Calculated properties

We ran GFN1-xTB (tight binding) on a neutral Se vacancy (next to 1 Mo and 2 W) in NbW2MoSe8 (Pmm2) (24-atom cell) and found that its density of states within about 0.4 eV of the Fermi level is 0.431 states/eV per atom.